ZnSiP2 (space group C2) | DFT (r2SCAN) | electron effective mass m*: 0.38 m₀ [measured: ZnSiP2 (I-42d): electron mass 0.11 m_e (300 K, Hall effect)]
Tl2HfCl4IBr (space group #8) | DFT-PBEsol | electron effective mass m*: 1.44 m₀
SrSiAs2O8 (space group C2/m) | hybrid DFT (HSE06) | electron effective mass m*: 0.46 m₀
RaCoO6At (space group P312) | DFT (r2SCAN) | electron effective mass m*: 1.18 m₀
Zn3SSeTe (space group #44) | OFR2 | electron effective mass m*: 0.12 m₀
ordered Al0.4Ga0.6P (space group #44) | hybrid DFT (HSE06) (remark: doubtful) | electron effective mass m*: 0.34 m₀
PbMn2Br6 (space group #12) | DFT (LDA) (remark: doubtful) | electron effective mass m*: 1.65 m₀
SnZnSSe (space group R3m), sheet, 1 layer | DFT (LDA) (remark: doubtful) | electron effective mass m*: 0.16 m₀
Ni6ZnCdO14 (space group R3) | GAM | electron effective mass m*: 2.44 m₀
CuCoS2 (space group #166) | DFT (r2SCAN) | electron effective mass m*: 0.49 m₀
Te2SeO7 (space group #31) | HSE06+D3(BJ) | electron effective mass m*: 1.13 m₀
HfSSe (space group #12), isolated sheet, 3-layer slab | r2SCAN+D3(BJ) | electron effective mass m*: 0.38 m₀
KAcSeTe (space group #160) | SG4 | electron effective mass m*: 0.53 m₀
CsTlO2 (space group #12) | DFT (r2SCAN) | electron effective mass m*: 0.32 m₀
Lu2Cu2SrPbSe6 (space group #38) | HISS | electron effective mass m*: 0.57 m₀
Cs3AgO (space group P63/mmc) | vdW-DF-cx | electron effective mass m*: 0.51 m₀